First-principles data

HSE03 predicts that Ca4Cu8SiGeAs6 (I-42m) has a calculated energy gap of 0.00 eV.